Simulation summary

Q: What does r2SCAN give for KClO3 in I-43m?
A: The G-modulus is 5 GPa and the Young's modulus is 14 GPa.

Q: What does r2SCAN give for V2Fe2C3 in C2/m?
A: The largest atom-resolved magnetic moment is 2.15 μ_B, the saturation magnetization is 0.00 T, the magnitude of the spin polarisation of the Fermi-level density of states is 0.00 % and the energy by which FM order is favored over the best competing order is -105 meV per magnetic atom.

Task: estimate the r2SCAN result for YFe10Ge2 in Immm.
Answer: volume 13.4 Å³/atom

Task: estimate the r2SCAN result for La2PtO5 in P21/c.
Answer: density 7.93 g/cm3 and cohesive energy 6.07 eV per atom

Q: What does r2SCAN give for Ag4CdFe2HfO8 in C2/m?
A: The energy gain ΔE of the spin-spiral (SS) state vs. the lowest collinear state is 2.0 meV per magnetic atom, the spin-spiral twist rate q is 323 ° per nm, the spin-spiral period is 11 Å and the canting angle from collinear alignment of the spin spiral's closest spins that rotate relative to each other is 78 degrees.

Task: estimate the r²SCAN+U result for CoTi2O4 in I41/a.
Answer: magnetic moment per atom 0.14 Bohr magnetons per atom

Q: What does r²SCAN+rVV10 give for NiScSe in P-3m1?
A: The formation energy is -0.94 eV per atom.

Task: estimate the r2SCAN result for MgSc2O4 in Fd-3m (no spin).
Answer: density 3.54 g/cm3 and cohesive energy 6.58 eV per atom